cubic TiCo2Si (Fm-3m, No. 225), (110) face, film 6.0 angstroms in thickness
functional: DFT-PBEsol
computed Eg: 0.00 eV

tetragonal Ti2Co (I4/mcm, No. 140), (100) face, film 5.8 angstroms in thickness
functional: r²SCAN+rVV10
surface energy σ: 2.64 J m⁻²

tetragonal WCr8 (I4/mmm, No. 139), (110) face, film 12.1 angstroms in thickness
functional: TASK
density of states N(E) averaged over approximately EF ± 0.2 eV: 0.783 states/eV per atom

rhombohedral In3Al2Sb5 (R3m, No. 160), (11-20) face, film 6.8 angstroms in thickness
functional: DFT-HSE06
computed Eg: 0.68 eV

Na2HfI6 (R-3)
functional: rev-vdW-DF2
average volume per atom: 38.1 Å^3/atom

Cs2SnZn2Te4 (P-1)
functional: DFT-PBEsol
cell parameter a: 4.480 angstrom
b: 8.677 angstrom
c lattice constant: 8.780 angstrom

hexagonal CeAgGe (P63mc, No. 186), (11-20) face, film 4.5 angstroms in thickness
functional: DFT-PBEsol
maximum spin magnetic moment on a single atom: 0.746 μ_B

L12 Pd3Sn, gold atom occupying a tin lattice site, 12.5% Au substitution
functional: DFT-HSE06
remark: doubtful
net spin magnetization integrated over the cell: 0.500 μ_B
maximum spin magnetic moment on a single atom: 0.047 μ_B

monoclinic Ti3CuAl2 (P2/m, No. 10), neutral aluminum-site vacancy (site 1 of 3), 24 atoms per supercell, pure elements as reference
functional: DFT (LDA)
remark: doubtful: it includes the strain energy of another functional's geometry
formation enthalpy: 3.08 eV

Hg4SSe3 (P3m1), As substituting for S, 1 in 4
functional: DFT (LDA)
remark: doubtful: it includes the strain energy of another functional's geometry
substitution energy E_sub: 1.45 eV

KTcO3 (P21/m)
functional: BEEF-vdW
remark: doubtful: it includes the strain energy of another functional's geometry
formation energy from the elements: -1.69 eV per atom

hexagonal Y3MnAl3Si2 (P-62m, No. 189), (10-10) face, film 17.7 angstroms in thickness
functional: HSE03
remark: not the ground state
density of states N(E) averaged over approximately EF ± 0.2 eV: 0.383 states/eV per atom
spin polarization near the Fermi level: -9.36 %
maximum spin magnetic moment on a single atom: 3.647 μ_B

trigonal Ba2SrS3 (P-3m1, No. 164), (10-10) face, film 3.8 angstroms in thickness
functional: HLE17
ionization energy: 4.42 eV

tetragonal Ca2Sc2Sb2P (I4/mmm, No. 139), neutral scandium-site vacancy, 35 atoms per supercell, pure elements as reference
functional: DFT-HSE06
remark: doubtful: it includes the strain energy of another functional's geometry
formation enthalpy: 0.49 eV

cubic Ti4Co7Ge6 (Im-3m, No. 229), tungsten atom occupying a germanium lattice site, 1 of 12 replaced
functional: PET-OMAD-S (machine-learned potential)
substitution energy E_sub: 1.88 eV

tetragonal YTi2Co2 (I4/mmm, No. 139), (100) face, film 12.3 angstroms in thickness
functional: DFT (LDA)
remark: doubtful: it includes the strain energy of another functional's geometry
surface energy σ: 2.24 J m⁻²